According to r²SCAN+rVV10, a neutral O atom on N's site in clean GaN(0001) 2x2, Ga adatom model (1.05 nm² supercell) (remark: the polar slab has an unscreened field) has a d_mean of the O–host bonds, O in the 2nd atomic layer of 2.04 Å, a mean length of the O atom's bonds to the host (in the fourth atomic layer) of 2.02 Å and an average O–host bond length for O in the sixth atomic layer of 2.02 Å.